Computed values

formula	symmetry	functional	remark	formation enthalpy [eV/atom]
intermetallic Nb2Fe	P-3m1, trigonal	MACE-MPA-0 (machine-learned potential)	-	0.01
Ta2NbSi2	P4/mbm	DFT-LDA	-	-0.62
CaMgGa3	I-4m2	AM05	-	-0.38
Cd2MgSeTe2	P3m1	r2SCAN meta-GGA	-	-0.80
LiLuAg2P2 (lithium lutetium silver phosphide)	P-3m1, trigonal	vdW-DF2	doubtful: it includes the strain energy of another functional's geometry	-0.47
intermetallic Y2ZrIn2	Immm, orthorhombic	r2SCAN meta-GGA	-	-0.41
PtPd3Ge2Si2	Amm2	GGA-PBEsol	-	-0.52
Na2KAt3	P-3m1	r2SCAN+SOC	-	-1.24